Computed values

Within r2SCAN, ZnCd4Se2Te3 in Cm, #8 is found to have an E_f of -0.6 eV/atom.
Mg6SnO8 in Fm-3m, #225 was studied in r2SCAN, where its E_f equals -2.7 eV/atom.